DFT results

With SCAN, we obtain for PtPdLa₄Si₆ (space group C2) a density of states within about 0.4 eV of the Fermi energy of 0.439 states/eV per atom.

With r²SCAN, we obtain for magnesium gallium selenide (space group I4̄2m) (in the unit cell of MgAl₂Se₄) an average nearest-neighbour interatomic distance of 2.448 Å and an average distance from the Ga site to its 4 nearest neighbors of 2.429 Å.